Computed values

Ti at the Zr position (Ti_Zr) in HfZrCN in R3m (1-in-7 replacement) was studied in GGA-PBE, where its lattice constant a equals 3.255 Å, its lattice constant c equals 15.99 Å, its mean distance from the doped site to its 6 nearest neighbours equals 2.275 Å and its change in volume per atom equals -1.349 %.
The (1 0 0) facet of La3Sc in Imm2 (slab thickness = 5.4 Å) was studied in GGA-PBEsol, where its density of states within about 0.2 eV of the Fermi level equals 1.885 states/eV per atom.
W substituting for Mo in NbMoN2 in P-3m1 (1 in 8) was studied in GGA-PBEsol, where its lattice constant a equals 2.931 Å, its lattice constant c equals 10.93 Å, its mean distance from the doped site to its 6 nearest neighbours equals 2.127 Å and its change in volume per atom equals 0.159 %.
In experiments on bulk CaCl2 (Pnnm), the band gap is 10.5 eV (single crystal, XPS and quantum yield). Within HSE06@PBE, the (010) surface of orthorhombic CaCl2 in Pnnm (9.7 Å film) is found to have a calculated band gap of 6.75 eV.
Within PBE0@PBE, the (0 1 0) facet of Cd2HgSTe2 in Imm2 (slab thickness = 4.5 Å) is found to have a calculated band gap of 2.89 eV.
Sn at the In position (Sn_In) in InAlO3 in R32 (dopant: Sn, 25%) was studied in r²SCAN (remark: doubtful: the k-mesh, or the interpolation on it, may be too coarse), where its net spin moment of the cell equals 0.125 μB and its largest spin moment on one atom equals 0.048 μB.
Within r²SCAN+SOC, Ta at the Mo position (Ta_Mo) in Mo3CP2 in R32 (dopant: Ta, 8.33%) is found to have a density of states within about 0.4 eV of the Fermi level of 0.389 states/eV per atom.
Within HSE, Ge3Si3N8 in R3 is found to have a calculated widest gap near the Fermi level of 4.679 eV and a calculated gap between filled and empty levels of 4.679 eV.
Within GGA-PBE, a neutral missing Ti atom (v_Ti) in a sheet of HfTiS4 (36 atoms per supercell) is found to have a height between the outermost atoms of 3.439 Å, a mean outward shift of the defect site's first shell of neighbours of 0.085 Å and a largest shift of a host atom of 0.333 Å.
Within HSEsol, the (1 0 0) facet of InGa2As3 in Imm2 (slab thickness = 6.1 Å) is found to have an ionization potential of 5.40 eV.
Within PBE+D3(BJ), Se3S5 in Cm is found to have a formation energy of 0.15 eV/atom.
Sn at the Al position (Sn_Al) in MgAl in R-3m (1-in-16 replacement) was studied in GGA-PBE, where its lattice constant a equals 3.078 Å, its lattice constant c equals 14.51 Å, its mean distance from the doped site to its 12 nearest neighbours equals 3.114 Å and its change in volume per atom equals 1.609 %.
A neutral missing Ni atom (v_Ni) in W2NiCuAl4 in P4/mmm (32 atoms per supercell) was studied in GGA-PBEsol, where its mean outward shift of the defect site's first shell of neighbours equals 0.000 Å and its largest shift of a host atom equals 0.008 Å.
Ga at the Si position (Ga_Si) (site 4 of 4) in Ni3IrSi4 in Pm (1-in-16 replacement) was studied in GGA-PBEsol, where its substitution energy equals 0.45 eV.
Within r²SCAN, the (1 0 0) facet of LiLaVO4 in P4/nmm (slab thickness = 7.6 Å) is found to have a density of states within about 0.2 eV of the Fermi level of 0.184 states/eV per atom and a largest spin moment on one atom of 0.779 μB.
Within GGA-PBEsol, SnSiGe4N8 in Pm is found to have a static dielectric constant of 11.7.